First-principles data

Within RPBE, Σ5 (210)[001] symmetric tilt grain boundary of Cu3Au-type Al3Sc with substitutional Mo on Al sites (GB solute coverage = 0.89 atoms nm⁻²) (remark: not checked against measurements) is found to have a segregation energy from the same sort of site in bulk Al3Sc (negative if bound) (most stable site) of -0.75 eV.